{"formula": "monoclinic Na3FeS3", "sg": "P21/c", "xc": "DFT-r2SCAN", "splitting between the top valence band and the next same-spin band [eV]": 0.00}
{"formula": "orthorhombic Nb14RhZn", "sg": "Cmmm", "xc": "DFT-r2SCAN", "ε2 at 3 eV excluding the intraband (Drude) term": 18, "ε2 at 5 eV excluding the intraband (Drude) term": 16}
{"formula": "trigonal Fr3Sb2Br9", "sg": "P-3m1", "xc": "r2SCAN+rVV10", "VB1–VB2 splitting [eV]": 1.28}
{"formula": "tetragonal ordered Hf0.5Zr0.5Al", "sg": "P4/mmm", "xc": "DFT-r2SCAN", "remark": "metallic, and in good metals electrons carry most of the heat", "Pugh's ratio B/G": 1.72, "longitudinal sound velocity vL [km/s]": 5.32, "shear sound velocity [km/s]": 3.04, "average speed of sound [km/s]": 3.38, "Debye temperature [K]": 378, "lower limit of lattice thermal conductivity [W m⁻¹ K⁻¹]": 0.89}
{"formula": "hexagonal Hf4SnC3", "sg": "P63/mmc", "xc": "DFT-r2SCAN", "lightness in the CIE L*a*b* color space": 76, "colour parameter a*": 1, "b* (CIELAB color)": 3, "C* (CIELAB color)": 3}
{"formula": "hexagonal Ra6EuCl2F12", "sg": "P-6", "xc": "DFT-r2SCAN", "formation energy from the elements [eV per atom]": -3.9}
{"formula": "orthorhombic Cr2SeS2", "sg": "Immm", "xc": "r2SCAN shifted to the HSE06 gap", "refractive index na at 589 nm": 4.17, "RI at 589 nm (along b)": 1.70, "n (E ∥ c, λ = 589 nm)": 4.01}
{"formula": "tetragonal Zr5Mn4Au", "sg": "P4/mmm", "xc": "DFT-r2SCAN", "shear modulus G [GPa]": 42.5, "Young modulus [GPa]": 110, "Poisson's coefficient ν": 0.30, "crystal density [g/cm3]": 7.57, "inverse volume compressibility [GPa]": 90.8, "AU": 1.4}
{"formula": "rhombohedral LiFe6Ge4", "sg": "R-3m", "xc": "DFT-r2SCAN", "ε1 at 633 nm": 3.1, "imaginary part of the relative permittivity at 633 nm": 23}
{"formula": "trigonal Li6Hf2ZrN6", "sg": "P-31m", "xc": "DFT-r2SCAN", "shortest Li–N bond length [Å]": 2.06, "shortest Hf–N bond length [Å]": 2.23, "shortest Zr–N bond length [Å]": 2.24}
{"formula": "rhombohedral Mg2Ni3Al", "sg": "R-3m", "xc": "DFT-r2SCAN", "Ni quadrupolar coupling constant CQ (absolute value) [MHz]": 19.9, "highest pure quadrupole resonance frequency of nickel [MHz]": 10.5, "zz component of the Al electric-field-gradient tensor in its principal axis system [×10²¹ V/m²]": -3.87, "Al-site field-gradient asymmetry parameter": 0.00, "Al quadrupolar coupling constant CQ (absolute value) [MHz]": 13.7, "highest pure quadrupole resonance frequency of aluminum [MHz]": 4.11}
{"formula": "orthorhombic CsKHgS2", "sg": "Cmme", "xc": "r2SCAN+rVV10", "electron effective mass along b [m0]": 0.30, "c-axis electron effective mass [m0]": 0.52, "electron effective mass along a [m0]": 0.69}
{"formula": "monoclinic MnTaTe4", "sg": "C2/m", "xc": "r2SCAN+rVV10", "DOS at the Fermi level [per eV per atom]": 0.37}
{"formula": "triclinic Ag2AuSn2", "sg": "P-1", "xc": "DFT-r2SCAN", "ε1 at 633 nm": -15, "imaginary part of the relative permittivity at 633 nm": 18}
{"formula": "NaY(CO3)2", "sg": "C2/c", "xc": "DFT-r2SCAN", "electronic band gap at the r2SCAN level without SOC [eV]": 4.78}
{"formula": "monoclinic CmMo2O7F", "sg": "P2/c", "xc": "DFT-r2SCAN", "Cm 6d PDOS per atom integrated over occupied states": 1.0, "mean energy of filled Cm 6d states referenced to the top of the valence band [eV]": -3.89, "Cm 5f PDOS per atom integrated over occupied states": 7.1, "mean energy of filled Cm 5f states referenced to the top of the valence band [eV]": -0.48, "Mo 4d electron count per atom (filled states)": 3.4, "centroid of the occupied Mo 4d PDOS (E_VBM = 0) [eV]": -4.59}
{"formula": "tetragonal CaTiIr2Al", "sg": "I-4m2", "xc": "DFT-r2SCAN", "ε2 at 0.5 eV excluding the intraband (Drude) term": 45, "ε2 at 0.75 eV excluding the intraband (Drude) term": 32, "ε2 at 1 eV excluding the intraband (Drude) term": 27, "ε2 at 1.25 eV excluding the intraband (Drude) term": 26, "ε2 at 1.5 eV excluding the intraband (Drude) term": 16, "ε2 at 2 eV excluding the intraband (Drude) term": 19}
{"formula": "monoclinic Tl2VI4Cl2", "sg": "C2/m", "xc": "r2SCAN+U+rVV10", "electron effective mass m* along a direction tilted 3° from the reciprocal axis a* [m0]": 3.6, "effective electron mass at 3° to the c direction [m0]": 7.7, "electron effective mass along b [m0]": 8.9}
{"formula": "orthorhombic YCoH4", "sg": "Cmcm", "xc": "DFT-r2SCAN", "paramagnetic Curie–Weiss temperature [K]": -820}
{"formula": "orthorhombic Sc2InIrO8", "sg": "Cmmm", "xc": "DFT-r2SCAN", "C11 [GPa]": 380, "C12 [GPa]": 38.8, "C13 [GPa]": 140, "C22 [GPa]": 309, "C23 [GPa]": 118, "C33 [GPa]": 338}
{"formula": "hexagonal NdAuPb", "sg": "P63/mmc", "xc": "DFT-r2SCAN", "ε2 at 3 eV excluding the intraband (Drude) term": 14, "ε2 at 5 eV excluding the intraband (Drude) term": 8.8}
{"formula": "MnFeZnN", "sg": "R3m", "xc": "DFT-r2SCAN", "absorption cross section per particle volume (C_abs/V) for a small sphere immersed in water, 400 to 700 nm [μm²/μm³]": 16, "absorption cross section per particle volume (C_abs/V) for a small sphere immersed in water, 700 to 1350 nm [μm²/μm³]": 5.1}
{"formula": "orthorhombic W3Mn3B4", "sg": "Amm2", "xc": "DFT-r2SCAN", "C11 [GPa]": 490, "C12 [GPa]": 195, "C13 [GPa]": 166, "C22 [GPa]": 544, "C23 [GPa]": 131, "C33 [GPa]": 455}
{"formula": "rhombohedral Sr3CaY3Te8", "sg": "R-3m", "xc": "r2SCAN+rVV10", "V/N [Å^3/atom]": 34}
{"formula": "NbPd7Sb2", "sg": "I4/mmm", "xc": "DFT-r2SCAN", "formation energy from the elements [eV per atom]": -0.4}
{"formula": "WP4O13", "sg": "P-1", "xc": "r2SCAN+rVV10", "Pugh's ratio B/G": 1.23, "longitudinal sound velocity vL [km/s]": 4.28, "shear sound velocity [km/s]": 2.67, "average speed of sound [km/s]": 2.95, "Debye temperature [K]": 377, "lower limit of lattice thermal conductivity [W m⁻¹ K⁻¹]": 0.99}
{"formula": "La9Ni5O19", "sg": "Fmm2", "xc": "r2SCAN+U", "mean La Bader volume [Å³]": 18.6, "mean Ni Bader volume [Å³]": 8.6, "mean O Bader volume [Å³]": 13.5}
{"formula": "hexagonal Cr4AlC2P", "sg": "P-6m2", "xc": "DFT-r2SCAN", "orbital-resolved DOS at EF for Cr 3d (eV⁻¹ per Cr atom)": 0.86, "orbital-resolved DOS at EF for Al 3p (eV⁻¹ per Al atom)": 0.14, "orbital-resolved DOS at EF for C 2p (eV⁻¹ per C atom)": 0.12, "orbital-resolved DOS at EF for P 3p (eV⁻¹ per P atom)": 0.16}
{"formula": "KMgPO4·H2O", "sg": "Pmn21", "xc": "DFT-r2SCAN", "electron effective mass m* [m0]": 0.48}
{"formula": "orthorhombic Cr5Ir6Al", "sg": "Immm", "xc": "DFT-r2SCAN", "V/N [Å^3/atom]": 14}
{"formula": "hexagonal Mg(SH)I", "sg": "P63mc", "xc": "r2SCAN+rVV10", "E_above_hull [meV atom⁻¹]": 20, "cohesive energy [eV per atom]": 3.11, "crystal density [g/cm3]": 3.37, "formation energy with SOC [eV per atom]": -0.936}
{"formula": "triclinic PbCoHBP2O9", "sg": "P-1", "xc": "r2SCAN+U", "Pugh's ratio B/G": 1.86, "longitudinal sound velocity vL [km/s]": 5.03, "shear sound velocity [km/s]": 2.81, "average speed of sound [km/s]": 3.13, "Debye temperature [K]": 415, "lower limit of lattice thermal conductivity [W m⁻¹ K⁻¹]": 1.2}